Simulation summary

| formula | space group | system | functional | result |
|---|---|---|---|---|
| YAgCuPb | F-43m | - | DFT (LDA) | DOS within ~0.2 eV of E_F 0.317 states/eV per atom; avg. Fermi velocity v_F 8.710 10⁵ m/s |
| MgCdHg2Se4 | P4mm | lattice parameters set to MgCdHg2S4 values | DFT (r2SCAN) | DOS within ~0.2 eV of E_F 0.286 states/eV per atom |